| Formula | Symmetry | System | Method | Remark | Result |
|---|---|---|---|---|---|
| decomposition of CH3CH(CH3)OH* to CH3C(CH3)OH* + H* over Rh(111) in the presence of coadsorbed cyclopentadienyl (Cp) at 1.9 nm⁻² | - | in-plane cell area 1.57 nm² | r2SCAN+rVV10//rev-vdW-DF2 | the same calculation in rev-vdW-DF2 missed its lab check on clean surfaces' barriers; the slab's lower magnetic state isn't used; the clean surface's cell may differ in width | change in apparent activation energy relative to the clean surface, both measured from the gas phase 0.21 eV |
| reaction ScBr3* + H* → ScBr2* + HBr* on Al/Sc-terminated Al3Sc(111) precovered with 10.3 H per nm² | - | in-plane cell area 1.16 nm² | harmonic transition-state theory on RPBE//rev-vdW-DF2 | the layer rearranges into a higher form than its reference, and a lower one may exist; the path's real top is probably higher; only an estimate, as no saddle converged; may be too fast, as any rise to the separated fragments isn't counted | log10(k_f/s⁻¹) at 200 °C, per site at unit coverages -8.8; log10(k_f/s⁻¹) at 300 °C, per site at unit coverages -4.9; log10(k_f/s⁻¹) at 400 °C, per site at unit coverages -2.1 |
| amorphous 3:1:2 indium-gallium-zinc oxide | - | In atom (with a share of the trapped electrons; neighbours O at 2.08, 2.09, 2.14 and 2.14 Å; H at 1.98 Å; nearest metal Zn at 3.11 Å; 1.98 Å from the defect) at an O vacancy with one H 3.3 Å away (charge -1; as H on metal; the missing O was bonded to 3 In and 1 Zn; the metals nearest to the vacant site are In at 1.7 Å, In at 2.1 Å, In at 2.5 Å, In at 2.7 Å and Zn at 3.7 Å) | LAK ΔSCF on r2SCAN geometries | not checked against measurements; a learned potential made the glass; it may ionize in a larger cell; metals trap two of the electrons, and in HSE06 such forms are almost never as stable as charge +1; without the cell's charged background, about 0.2 eV higher per unit of positive charge | In 3d binding energy relative to the average for indium in the defect-free film -0.46 eV |
| a single Sb adatom on bare GaAs(110) | - | - | rev-vdW-DF2 | not checked against measurements | adsorption energy referenced to the isolated gas-phase atom (negative if bound) -2.100 eV |
| P6₃mc phase of ZnO with 1.39% of its zinc atoms replaced by vanadium (5.9×10²⁰ cm⁻³) | - | periodically doped with neutral impurities, r2SCAN cell parameters from before doping, excluding SOC | LAK on r2SCAN geometries | not checked against measurements | minority-channel V d-level centroid in the conduction band, E − E_VBM 4.70 eV; minimum energy of the minority-spin V d band within the conduction band, measured from the valence-band edge 4.37 eV; maximum energy of the minority-spin V d level within the conduction band above the VBM 4.95 eV; occupied fraction of the V d-derived minority-spin level inside the conduction band 0.0 %; V character of the minority-spin V d resonance in the conduction band 62 % |
| thermal-mode ALD of CoSi2, step 1 Co(CH2CHCH2)(CO)3, step 2 Si3H8, on the CoSi2(110) growth surface with both Co and Si in the terminating layer | - | doses: 10 Pa for 2 s then 100 Pa for 10 s, with 5 s purges | a mean-field microkinetic model on RPBE//rev-vdW-DF2 (worse than guessing on published processes) | this model missed its lab check; the model has no sink for the precursor's carbon, so any that stays limits growth; no growth of CoSi2; that may be false, as this functional puts deposition too far uphill; not yet steady | net growth per cycle (GPC) of Co at 100 °C 0.00 atoms/nm²; net growth per cycle (GPC) of Si at 100 °C 0.0089 atoms/nm² |
| hydroxylated rutile SnO2(110), with 4.7 terminal OH and 4.7 bridging OH per nm² | - | ordered monolayer of the silanetriol C18H40O3Si (O-H* + R-Si(OH)3 → O-Si(OH)2R* + H2O, R = octadecyl), Γ = 4.66 molecules nm⁻², 2/cell | optB88-vdW on rev-vdW-DF2 geometries | not checked against measurements; sensitive to the slab's thickness; the silanes aren't cross-linked | SAM formation energy per molecule vs the unfunctionalized surface and gas-phase precursor (negative if exothermic) -2.39 eV |
| excess Ir atom in non-crystalline Zr2Al2O7 | - | charge state 0, averaged over cells | DD-PBE0 on r2SCAN geometries | not checked against measurements; a learned potential made the glass | E_m (10 Å, from lowest-energy site) 2.32 eV |
| amorphous In-Ga-Zn oxide (In:Ga:Zn = 1:3:6) | - | metal with a share of the trapped electrons at an O vacancy (charge 0) | r2SCAN | such values missed their lab check, which had only other elements; a learned potential made the glass; some sites may ionize in a larger cell | mean magnitude of the ¹¹⁵In quadrupolar coupling constant C_Q over 5 sites where that atom is In 267 MHz; minimum magnitude of the ¹¹⁵In quadrupolar coupling constant C_Q over 5 In sites 182 MHz; ¹¹⁵In nuclear quadrupole coupling constant C_Q (absolute value, maximum over 5 indium sites) 334 MHz; standard deviation (1σ) of the magnitude of the ¹¹⁵In quadrupolar coupling constant C_Q over 5 In sites 62 MHz |
| α-cristobalite SiO2(101) surface with 4.9 NH2 groups per nm² | - | Cl atom (in AlCl2; bonded to Al; one of 2 alike) of the adsorbed product of the step N-H* + AlCl3 → N-AlCl2* + HCl, at a coverage of 0.61/nm² | r2SCAN ΔSCF on r2SCAN+rVV10 geometries | not checked against measurements; one of several forms of this termination; the surface is metastable, as it has a lower form; the product may have lower forms | Cl 2p3/2 binding energy shift relative to Cl bonded to Al in gas-phase AlCl3 -3.06 eV; initial-state contribution to the Cl 2p3/2 core-level shift relative to Cl bonded to Al in gas-phase AlCl3 -2.31 eV; screening contribution to the Cl 2p3/2 binding energy shift with respect to Cl bound to Al in gaseous AlCl3 -0.75 eV |
| amorphous La2Si2O7 | - | reaction Si-O + NH3 → Si-NH2 + H-O of one molecule with one Si-O bond, at one 1.64 Å bond picked for a low product, with the attacked Si bonded to 4 O, and the leaving O to 1 Si and 2 La at angles of 86° and 165° to the bond | r2SCAN+rVV10 | not checked against measurements; a learned potential made the glass; other bonds change too; the search is unsure in glasses with a metal | pre-reaction complex (PRC) formation energy from the free gas molecule and the empty glass host -1.15 eV |
| beta-Ga2O3 | C2/m | O–Hf defect pair (O_i–Hf_Ga), charge 0, spin 1/2, on the Ga site with 6 O at a mean 2.00 Å, about C1 symmetry, nucleus: Hf with 7 O at 2.04 to 2.22 Å, part of the defect, 2.08 Å from the atom with the most spin | HSE06 | this charge is never the stable one; the isotropic part lacks core polarization | ¹⁷⁷Hf A-tensor eigenvalue of smallest magnitude -26.9 MHz; intermediate-magnitude principal value of the ¹⁷⁷Hf hyperfine tensor -28.1 MHz; principal component of A(¹⁷⁷Hf) with the largest absolute value -29.7 MHz |
| AlRu | Pm-3m | N in an interstitial position (N_i), CsCl structure, 108-atom host supercell | r2SCAN | - | greatest principal value of the double-force tensor 15.5 eV |
| the reaction ZrCl4* + AlH2* → AlH2Cl* + ZrCl3* on Al-terminated D023-ZrAl3(110) | - | - | r2SCAN+rVV10//rev-vdW-DF2 | this method puts whole depositions too far uphill | reaction energy with each species adsorbed separately 0.34 eV |
| a-HfO2 (6.7 OH/nm²) | - | band of the Hf-O stretch of O bonded to Hf and Mo (the lower in wavenumber of 2 such; one mode per cell) at the reacting site after the step O-H* + MoO2Cl2 → O-MoO2Cl* + HCl, in-plane cell area of 1.2 nm² | rev-vdW-DF2 | such values missed their lab check in r2SCAN+rVV10; one small patch, and a learned potential made the glass; the product may have lower forms | band position (harmonic approximation) 489 cm-1 |
| vacancy of In beside an adatom of H in free-standing monolayer InSe | - | - | HSE06 | - | preferred charge state when the Fermi level lies at the middle of the band gap 0.00 e; q_max (stable charge states) 2 e; lower limit of the stable charge-state range 0.00 e |
| amorphous GaZnO_x (Ga/Zn = 1/5) | - | Zn atom (bonded to 4 O; 2.59 Å from the defect) at interstitial H (charge +1; as a hydroxyl; nearest metals Zn at 2.4 Å, Ga at 2.5 Å, Zn at 2.6 Å, Zn at 2.6 Å and Zn at 2.8 Å) | r2SCAN | such values missed their lab check; a learned potential made the glass; includes a lasting rearrangement of the glass | C_Q (e²qQ/h) of ⁶⁷Zn -18.6 MHz; electric-field-gradient (EFG) asymmetry η 0.71 |
| paraguanajuatite (Bi2Se3) | - | substitutional Ge on the Se site (Ge_Se), substitutional on Wyckoff letter c (multiplicity 6), bismuth coordination number 3, mean neighbour distance 2.85 Å | HSE06 | this charge state isn't settled | r_min(Ge–Se), charge state q = +4 2.44 Å; off-centre displacement of the Ge atom at charge +4 2.05 Å; r_min(Ge–Se), charge state q = 0 2.53 Å; off-centre displacement of the Ge atom at charge 0 0.52 Å; r_min(Ge–Bi), charge state q = -2 2.83 Å; off-centre displacement of the Ge atom at charge -2 0.45 Å |
| vacant N site near the boundary between Si3N4 and GaN(1-100) | - | 0.5 Å from interface 2 on the GaN side, at a site with 3 Ga and 1 Si nearest neighbours | TASK | one site in one model; one charge is only metastable; the same calculation in HSE06 missed its lab check | E_t − E_v (-1/-2), GaN 3.82 eV; E_t − E_v (-1/-3), GaN 3.78 eV; E_t − E_v (-2/-3), GaN 3.74 eV |
| reaction Ir(EtCp)(cod)* + O* → Ir(cyclo[C(CH2CH2)CHCHCHCH])(cod)* + OH* on Ir(100) | - | cod: 1,5-cyclooctadiene | rev-vdW-DF2 | this method missed its lab check; a lower path, on which other bonds change too, may exist | transition-state energy relative to the separately adsorbed reactants 0.93 eV |
| gas-phase dissociative ionization e⁻ + SiCl(NMe2)3 → SiCl(NMe2)2 + NMe2⁺ (rearranged) + 2 e⁻ | - | - | B2GP-PLYP-D3(BJ)//ωB97X-D3(BJ) | not checked against measurements | thermodynamic threshold (T = 0 K) 9.93 eV |
| β-Si3N4(0001) with 6.0 F and 6.0 NH per nm² | - | ligand transfer F* + SiCl(CH3)3 → Cl* + SiF(CH3)3, which hands Cl to a top Si atom (originally bonded to 3 N and 1 F), 1.50 nm² cell | transition-state theory on ωB97M-V//r2SCAN+rVV10 with a CCSD(T) cluster correction | r2SCAN+rVV10 missed its lab check on barriers | log10 of the gas-surface reaction rate per open site in s⁻¹ at 1 Torr and 150 °C, gas phase as the initial state -25.9; log10 of the gas-surface reaction rate per open site in s⁻¹ at 1 Torr and 250 °C, gas phase as the initial state -21.0; log10 of the gas-surface reaction rate per open site in s⁻¹ at 1 Torr and 350 °C, gas phase as the initial state -17.6; log10 of the kinetic constant in s⁻¹ for the adsorbed molecule passing over the barrier at 150 °C -19.5; log10 of the kinetic constant in s⁻¹ for the adsorbed molecule passing over the barrier at 250 °C -13.7; log10 of the kinetic constant in s⁻¹ for the adsorbed molecule passing over the barrier at 350 °C -9.8 |
| initially bare Cu(100), after adsorbing 15.8 S per nm² | - | 1.01 nm² cell | r2SCAN+rVV10 | a rebuilt layer, which a real surface needn't reach | ⟨Q_Bader⟩ for added S bound to 6 Cu, the highest of which is more than 0.6 Å above it -0.79 e; avg. S-Cu bond length (added S bonded to 6 Cu, ≥1 of them over 0.6 Å above it) 2.319 Å |
| clean GaN(10-10) surface | - | ordered monolayer of the phosphonic acid C6H7O3P (R-PO(OH)2 → RPO3H* + H*, R = phenyl, H* on a surface anion), Γ = 2.43 molecules nm⁻², 2/cell | rev-vdW-DF2 | this kind of calculation missed its lab check; such tilts were far too large; protons moved, so the layer isn't quite the equation's product | average chain tilt angle with respect to the surface normal 29 deg |